formula & symmetry & functional & lowest zone-center optical phonon frequency (negative if imaginary) [cm-1] \\
\hline
LaNiGe$_2$Sn & No. 107 & PET-OMat-S (machine-learned potential) & 73.88 \\